We ran r2SCAN meta-GGA on a single silicon vacancy near the boundary between SiO2 and (001) Si0.75Ge0.25 epitaxially strained to Si (0.6 Å into the Si0.75Ge0.25 from interface 2, at a site bonded to 2 O + 2 Si) (remark: one site in one model; one charge is only metastable; includes a wider rearrangement of the stack; not converged with the cell's size; the same calculation in HSE06 missed its lab check) and found that its thermodynamic charge-state transition energy (+1/0) from the valence band top of Si0.75Ge0.25 is -0.26 eV, its thermodynamic charge-state transition energy (0/-1) from the valence band top of Si0.75Ge0.25 is 1.29 eV and its thermodynamic charge-state transition energy (0/-2) from the valence band top of Si0.75Ge0.25 is 0.88 eV.

We ran HSE06 hybrid DFT on a Si vacancy with added H near the interface of HfO2/SiO2 on Si0.75Ge0.25(001) strained to Si (3.1 Å into the Si0.75Ge0.25 from interface 1, the upper (001) face of Si0.75Ge0.25 against SiO2) (remark: one site in one model; one charge is only metastable; an unsure charge correction; this method missed its lab check) and found that its thermodynamic charge-state transition energy (+1/-4) from the valence band top of Si0.75Ge0.25 is -0.25 eV, its thermodynamic charge-state transition energy (-2/-3) from the valence band top of Si0.75Ge0.25 is -2.33 eV and its thermodynamic charge-state transition energy (-3/-4) from the valence band top of Si0.75Ge0.25 is -0.49 eV.